| formula | space group | functional | bulk modulus [GPa] |
|---|---|---|---|
| PdCuAu3 | Cm, #8 | EAM (force field) | 163 |
| Zr2Ni2Au | P4/mbm, #127 | PBEsol | 167 |
| La5Si2O12 | C2/m, #12 | PBEsol | 147 |
| VZnHgGa | Pmmm, #47 | PET-OMat-S (machine-learned potential) | 109 |